Computed values

Compound	Space group	Theory	Result
monoclinic LaAg3F6	P21/c	r²SCAN shifted to the HSE06 gap	long-wavelength refractive index 1.75; electronic dielectric constant 3.07; n at 589 nm 1.78; Δn(λ → ∞) 0.030; birefringence at a wavelength of 589 nm 0.036; Abbe value 32
rhombohedral DyZnPO	R-3m	r²SCAN shifted to the HSE06 gap	long-wavelength refractive index 2.77; electronic dielectric constant 7.65; n at 589 nm 2.99; Δn(λ → ∞) 0.030; birefringence at a wavelength of 589 nm 0.017; photon energy at which the direct absorption coefficient reaches 1 μm⁻¹ 2.73 eV
cubic Zn3Sb4O6F6	I-43m	r²SCAN shifted to the HSE06 gap	long-wavelength refractive index 1.86; electronic dielectric constant 3.45; n at 589 nm 1.90; Abbe value 31; photon energy at which the direct absorption coefficient reaches 1 μm⁻¹ 4.84 eV; computed E_onset − Eg 0.28 eV
orthorhombic Sr2BiAlSe5	Cmc21	r²SCAN shifted to the HSE06 gap with spin–orbit coupling	long-wavelength refractive index 2.78; electronic dielectric constant 7.72; n at 589 nm 3.46; Δn(λ → ∞) 0.078; birefringence at a wavelength of 589 nm 0.262; photon energy at which the direct absorption coefficient reaches 1 μm⁻¹ 2.02 eV